Simulation summary

clean (111) surface of rhodium, surface Rh atom (bonded to 9 Rh, and to O and C of the adsorbate; level with the adsorbate-free surface's top heavy atom) beside reacted W(CO)6 (split into C4O4W (on Rh) and 2 × CO (on Rh)), surface concentration Γ = 1.01 nm⁻² | PBEsol ΔSCF on r2SCAN+rVV10 geometries (remark: its lab check passed, but had no case like this; other products may be lower) | BE(Rh 3d5/2) relative to the Fermi edge with single-line experimental calibration 307.09 eV | rhodium 3d5/2 core-electron binding energy shift (ΔCEBE) from the same level in the substrate -0.13 eV